At the r2SCAN+rVV10 level, the (0 0 1) surface plane of orthorhombic Ag2Tb5Sb (Pna2_1) shows a specific surface energy of 1.25 J/m².
According to rev-vdW-DF2, Ga8SnO12F4 (C2/m) has a ΔH_f of -2.06 eV per atom.
At the r2SCAN level, tetragonal WP (I4_1md) shows a ΔH_f of -0.27 eV per atom.
According to HSE06, cubic Hf3Mg2Se8 (P2_13) has a calculated E_g of 1.84 eV.
According to HSE06, CaGe(BO3)2 (R-3) has an atomic volume of 10.0 Å3/atom.
According to r2SCAN, rhombohedral Pt2As3 (R-3c) has a density of 10.70 g/cm³, an E_compound − E_competing phases of 220 meV/atom, an E_coh per atom of 4.31 eV per atom and a DOS at E_F of 0.32 per eV per atom.
According to r2SCAN, the (1 0 -1) surface plane of monoclinic Pt3DySi2 (C2/m) has a specific surface energy of 1.52 J/m².
According to r2SCAN+rVV10, triclinic Sn15AuCsTe15 (P1) has a density of 6.46 g/cm³, an E_compound − E_competing phases of 35 meV/atom and an E_coh per atom of 3.24 eV per atom.
At the HSE06 level, rhombohedral Al6Cu7TlO14 (R-3) shows a calculated SOC-corrected band gap of 2.69 eV.
At the an estimate of Ce³⁺'s light (r2SCAN+U ΔSCF and a learned potential's force constants, scaled to measurement) level, tetragonal Y3Si6N11 (P4bm) shows an estimated photon energy of 5d → 4f emission from trivalent cerium of 2.08 eV.
At the RPBE level, the (1 1 6) surface plane of tetragonal ordered Hf0.5Ti0.5Ga2 (I-4m2) shows a RPBE ΔE_ads(*N) of -1.20 eV.
According to r2SCAN, Pt3ZnSi5 (C2/c) has a magnetization M of 0.00 μB per atom.
According to r2SCAN, the (11-26) surface plane of rhombohedral Ir2Ba3O9 (R-3c) has a specific surface energy of 0.67 J/m².
According to r2SCAN, a neutral N vacancy in Ti20Mo4N23 (P4/mmm) has a ΔM_tot per vacancy of 0.00 μ_B.
At the r2SCAN+rVV10 level, Na2PSe2S (C2/m) shows an atomic volume of 24.2 Å3/atom.
According to HSE06, rhombohedral Al6C3N2 (R-3m) has a calculated E_g of 0.44 eV.
At the HSE06 level, tetragonal Pt5Na4H2 (P4/mnc) shows a calculated E_g of 0.00 eV.
According to r2SCAN, trigonal Al2ReTi3 (P-3m1) has a density of 6.86 g/cm³, an E_compound − E_competing phases of 42 meV/atom, an E_coh per atom of 5.27 eV per atom and a DOS at E_F of 0.68 per eV per atom.
At the r2SCAN+rVV10 level, monoclinic NbSnO3F (P2_1/c) shows a ΔH_f of -2.59 eV per atom.
According to r2SCAN+rVV10, PbZn(BO3)2 (P21/c) has a magnetization M of 0.00 μB per atom.
At the r2SCAN+rVV10 level, hexagonal Hf2HgGeTe2 (P6_3/mmc) shows a calculated E_g of 0.00 eV.
At the r2SCAN+rVV10 level, orthorhombic ordered Ga1.5Al0.5O3 (Pna2_1) shows a ΔH_f of -2.44 eV per atom.
According to r2SCAN, orthorhombic BiNb2Ta2Se (Pmma) has a ΔH_f of -0.33 eV per atom.
At the HSE06 level, tetragonal PaNaO3 (P4/nmm) shows a calculated E_g of 3.82 eV.